Computed values

* monoclinic HfO2 (space group P21/c), substitutional Ti on the Hf site neighboring N in an interstitial position (Ti(Hf)–N(i)), overall spin moment 0 μB when the defect charge is -1, 1 μB when it is -2, metastable arrangement when it is -1: HSE06 (remark: one charge is never the lowest (negative U); such barriers missed their lab check, and real ones can be far lower) classical barrier for electron capture at charge state -1 (configuration-coordinate diagram) 0.14 eV, Marcus barrier for conduction-band electron capture by the -1 charge state 0.15 eV